First-principles data

- SrLaInSeS3 in Pmc21: r2SCAN+rVV10 shear modulus of elasticity 28 GPa, Young modulus 74 GPa
- (001) Sr24MnNbW6N32 surface in P1, non-spin-polarized: DFT-r2SCAN (remark: may be polar) surface energy σ 0.97 J m-2
- Ga8SbAs7 in R3m: DFT-HSE06 calculated E_g 0.40 eV
- Hg5Cd5Te2S8 in P21: DFT-r2SCAN ρ 6.30 g/cm3, decomposition energy (negative if stable) 31 meV/atom, atomisation energy per atom 2.28 eV atom⁻¹
- Ni12Rh2O15 in C2/m: r2SCAN+U bulk modulus K 201 GPa
- ScTi3N2 in P63/mmc, neutral N vacancy: DFT-r2SCAN net magnetic moment of the vacancy supercell relative to the pristine supercell 0.00 Bohr magnetons
- Mg2Si2As3P in C2: DFT-r2SCAN bulk modulus K 69 GPa
- Zr10ON10 in R3m: DFT-PBEsol ρ 7.15 g/cm3, decomposition energy (negative if stable) 55 meV/atom, Fermi-level density of states 0.22 per eV per atom
- Au2SiO3 in C2/c: DFT-r2SCAN formation energy per atom -1.40 eV atom⁻¹
- (201) Fe3Al4 surface in C2/m: DFT-r2SCAN E_vac − E_F 4.41 eV
- LaY3Se4 in P63/mmc: r2SCAN+rVV10 net spin moment 0.00 μ_B/atom
- BaLaInHfO6 in Pc: DFT-r2SCAN net spin moment 0.00 μ_B/atom
- Ti11GeSi4 in I422: DFT-r2SCAN shear modulus of elasticity 93 GPa, Young modulus 229 GPa
- Lu4AuTa11O36 in P-1: DFT-r2SCAN volume 12.1 Å³/atom
- LiAgBeGeS4 in I-4: DFT-HSE06 net spin moment 0.00 μ_B/atom
- K4BaO(CN2)2 in C2/m, (010) surface: DFT-r2SCAN ionization energy 3.58 eV
- Th3P4-type Th3As4: r2SCAN+rVV10 net spin moment 0.00 μ_B/atom
- H3P7O9 in P1, non-spin-polarized: DFT-r2SCAN formation energy per atom -1.44 eV atom⁻¹
- wurtzite boron arsenide: r2SCANh formation energy per atom -0.11 eV atom⁻¹
- Sr9Ge2S8 in P2, neutral vacancy on the S sublattice, at the S-rich extreme: DFT-r2SCAN energy of formation 5.03 eV
- Rb3TaTe4 in I-43m: r2SCAN+rVV10 volume 41.6 Å³/atom
- Lu5Pd4Pt5ZnSn4 in I-4: DFT-r2SCAN net spin moment 0.00 μ_B/atom
- (10-1) Sc3Ge6SbTe12 surface in P-1, slab: large: the study of adsorption in HSE06 (starting from r2SCAN+rVV10's structures) E_ads of CO (HSE06) -0.55 eV
- Hf7ZrO16 in P1: DFT-r2SCAN ρ 9.90 g/cm3, decomposition energy (negative if stable) 20 meV/atom, atomisation energy per atom 7.76 eV atom⁻¹
- HgW4S8 in Amm2: DFT-r2SCAN formation energy per atom -0.81 eV atom⁻¹
- AcTaO4 in Cmc21: DFT-PBEsol shear modulus of elasticity 71 GPa, Young modulus 182 GPa
- (01-13) β-copper iodide surface in P-3m1: r2SCAN+D4 surface energy σ 0.18 J m-2
- 1T-SiTe2 in P-3m1: r2SCAN+D4 volume 28.1 Å³/atom
- Ti5AlBi3 in P63/mcm: DFT-r2SCAN ρ 8.60 g/cm3, decomposition energy (negative if stable) 66 meV/atom, atomisation energy per atom 4.01 eV atom⁻¹, Fermi-level density of states 0.64 per eV per atom
- neodymium iron garnet (Nd3Fe5O12): r2SCAN+U (remark: 4f levels left out) calculated minimum direct band gap 2.32 eV
- (010) Li2ThTe3 surface in Fddd, slab: large: the study of adsorption in HSE06 (starting from r2SCAN's structures) E_ads of CO (HSE06) -0.50 eV
- V6Ag3C4 in P-31m: DFT-r2SCAN calculated E_g 0.00 eV